We ran r2SCAN+rVV10 on the reaction Ge-O + HBr → Ge-Br + H-O of one molecule with one Ge-O bond in amorphous GeO2 (at one 1.76 Å bond picked as typical, with the attacked Ge bonded to 4 O, and the leaving O to 2 Ge at an angle of 116° to the bond, in the product) (remark: a learned potential made the glass; the attacked bond doesn't fully break) and found that its net atomic charge on the attacked Ge (Bader) is 2.33 e, its QTAIM charge of the leaving O atom is -1.27 e, its Bader charge of the molecule-derived Br is -0.46 e and its Bader effective charge of the H atom that undergoes transfer is 0.68 e.
We ran rev-vdW-DF2 on Co(CH3N(CH2)CH2CH2N(CH3)CH3) adsorbed on Al/Co-terminated CoAl(110) precovered with 2.2 I per nm² (0.91 nm² cell) and found that its max. Co-N bond length (adsorbate) is 2.21 Å, its max. C-N bond length (adsorbate) is 1.54 Å and its r(C–C) within the adsorbate is 1.52 Å.
We ran DFT-HSE06 on Al on Si's site next to interstitial H in HfSiO4 (space group I41/amd) (charge -1, spin 1/2, about C1 symmetry, nucleus: Al with 4 O at 1.73 to 1.75 Å and 1 H at 1.93 Å, part of the defect, 1.93 Å from the atom with the most spin) (remark: this charge is never the stable one; the isotropic part lacks core polarization) and found that its smallest-magnitude principal value of the ²⁷Al hyperfine tensor is -21.0 MHz, its intermediate-magnitude principal value of the ²⁷Al hyperfine tensor is -28.0 MHz and its largest-magnitude principal component of A(²⁷Al) is -28.4 MHz.
We ran DFT-r2SCAN on zincblende ZnO with 12.5% La and 6.25% charge-compensating vacancies on the cation sublattice (stress-free, one quasi-random Zn39La6O48 cell) (remark: not checked against measurements) and found that its energy difference from the wurtzite phase, E − E<sub>wurtzite</sub> is 22.6 meV per formula unit.
When an In atom (bonded to 6 O at 2.07 to 2.38 Å; 3.4 Å from the defect's centre; 0.1 Å into the amorphous InGaZnO4 from the interface) at an O vacancy with added H and F (charge +2; 0.9 Å into the amorphous InGaZnO4 from the interface) in a stack of amorphous InGaZnO<sub>4</sub> with an amorphous SiO<sub>2</sub> overlayer (model #2) is calculated with r2SCAN ΔSCF on HSE06 geometries (remark: atoms' shifts narrowly missed their lab check; one small model of the interface), the In 3d CLS vs. mean BE inside defect-free a-InGaZnO<sub>4</sub> is 0.75 eV.
We ran DFT-r2SCAN on Cu replacing Al at the Σ7 (321) symmetric tilt boundary about [-111] in CsCl-type RuAl (one solute atom per 1.00 nm²) (remark: not checked against measurements; the host has moments that may be an artifact) and found that its free-surface minus interface segregation energy per solute atom (Rice-Wang, negative = embrittling), with the most stable site on either fracture surface is -0.23 eV, its change in work of separation per area, solute in the most favourable surface site on either side of the fracture is -0.04 J m⁻² and its ΔE<sub>seg</sub>,surf vs substitutional site in bulk RuAl, most stable site on either fracture surface, negative if bound is -0.65 eV.
When the reaction H2O* + I* → HI* + OH* on Pt(111) is calculated with rev-vdW-DF2 (remark: not checked against measurements), the ΔE<sub>r</sub> (each adsorbed species calculated separately) is 2.19 eV.
When the band of the Si-O stretch of OH bonded to Hf and Si (one mode per cell) at the reacting site after the step O-H* + Hf(OMe)4 → O-Hf(OMe)3* + MeOH on SiO<sub>2</sub>(101) (α-cristobalite, 4.9 single silanols/nm²) (1.6 nm² cell) is calculated with r2SCAN+rVV10 (remark: not checked against measurements; the product may have lower forms), the infrared intensity I<sub>⊥</sub> (per cell, field perpendicular to the surface plane) is 44 km/mol.
We ran r2SCAN on HSE06 geometries on the nitrogen–tungsten complex (N<sub>O</sub>–W<sub>Hf</sub>) in ordered Hf<sub>0.5</sub>Zr<sub>0.5</sub>O<sub>2</sub> (space group Pc, no. 7) (polar orthorhombic phase, Hf and Zr in alternate (001) planes, charge 0, spin 1/2, on the O site with 2 Hf and 1 Zr at a mean 2.11 Å, about C1 symmetry, nucleus: O with 1 W at 2.09 Å, 2 Zr at 2.14 to 2.28 Å and 1 Hf at 2.38 Å, 2.09 Å from the atom with the most spin) and found that its C<sub>Q</sub>(¹⁷O) is -2.20 MHz and its ∫(ρ↑ − ρ↓) dV over the atom's Voronoi cell is 0.032 electrons.
When an N atom (bonded to 2 C and Hf, and to Hf of the surface) of intact adsorbed Hf(NEtMe)4 on hydroxylated m-HfO<sub>2</sub>(-111) surface with terminal OH, bridging OH and H<sub>2</sub>O coverages of 2.3, 2.3 and 2.3 nm⁻² (coverage 0.76 per nm²) is calculated with r2SCAN ΔSCF on r2SCAN+rVV10 geometries (remark: not checked against measurements; at best metastable, as a reacted form is lower; a bond of the surface opens), the binding-energy offset of the N 1s photoemission line from that of N bonded to one Hf and 2 C in Hf(NMeEt)4 gas is -0.06 eV, the nitrogen 1s chemical shift (initial-state part only) vs. N bonded to 2 C and Hf in gas-phase tetrakis(ethylmethylamino)hafnium is 1.01 eV and the final-state term ΔE<sub>final</sub> of the N 1s binding-energy shift from N with 2 C and one Hf as nearest neighbours in Hf(NEtMe)4 vapour is -1.07 eV.
When the reaction Ge-Ge + NH3 → Ge-NH2 + H-Ge of one molecule with one Ge-Ge bond in non-crystalline GeSe (mean over 3 typical bonds) is calculated with r2SCAN on r2SCAN+rVV10 geometries (remark: the same calculation in r2SCAN+rVV10 missed its lab check on reaction energies; a learned potential made the glass; many such bonds gave no path; at some sites the attacked bond doesn't fully break; at some sites it includes a lasting rearrangement of the glass), the net reaction energy E<sub>rxn</sub> (reference: molecule in vacuum and empty glass matrix, negative values favorable) is 1.99 eV.
When W substituting for Ru at the coincidence interface of RuAl(110) with Si-terminated 3C-SiC(111) (substituting on the most open Ru site, one solute atom per 1.64 nm², matched at 13:20 surface cells, rotated by 16.1°, SiC strained by 0.8% and -1.3%) is calculated with DFT-r2SCAN (remark: not checked against measurements; an idealized interface, with no sites tried inside the SiC; the host has moments that may be an artifact), the solute segregation energy, referenced to a substitutional site in bulk RuAl (negative values favour segregation) is 0.05 eV.
When platinum diffusion via vacancies in hafnium carbide (space group Fm-3m, no. 225) (on C's site, paired with a vacancy of C) is calculated with PBEsol on r2SCAN geometries (remark: not checked against measurements), the solute–vacancy binding energy (positive = attractive) is 0.25 eV.
When the gas-phase conversion of GaFI<sub>2</sub> to GaI<sub>3</sub> via protonolysis by HI with release of HF is calculated with CCSD(T)//ωB97X-D3(BJ) (remark: the same calculation in ωB97M-V missed its lab check on activation energies; its basis overbinds saddles with such heavy atoms, so the barrier is probably too low), the enthalpic barrier at 298 K from infinitely separated reactants along the singlet reaction path is -11.5 kJ/mol.
When B on Al's site next to C on N's site in wurtzite AlN (space group P63mc) (charge 0, spin 1/2, about C1 symmetry, nucleus: Al with 3 N at 1.87 to 1.90 Å and 1 C at 2.00 Å, 2.0 Å from the atom with the most spin) is calculated with DD-PBE0 on HSE06 geometries, the ²⁷Al nuclear quadrupole coupling constant (NQCC) is 4.13 MHz and the ∫(ρ↑ − ρ↓) dV over the atom's Voronoi cell is 0.011 electrons.
We ran r2SCAN with a full core hole on an O atom (neighbours In at 2.08 Å (which has 5 O), In at 2.12 Å (5 O), In at 2.12 Å (6 O); 2.32 Å from the defect) at an O vacancy (charge +2; the missing O was bonded to 3 In and 1 Ga; nearest metals In at 2.4 Å, In at 2.5 Å, In at 2.5 Å, Ga at 2.5 Å and Ga at 3.2 Å) in amorphous 1:4:1 indium-gallium-zinc oxide (remark: such values missed their lab check; a learned potential made the glass; includes a lasting rearrangement of the glass) and found that its O K-edge XANES onset shift (same atom, with defect minus without) is -0.69 eV and its E<sub>centroid</sub>(with defect) − E<sub>centroid</sub>(without defect) for the same atom's O K-edge absorption is -0.31 eV.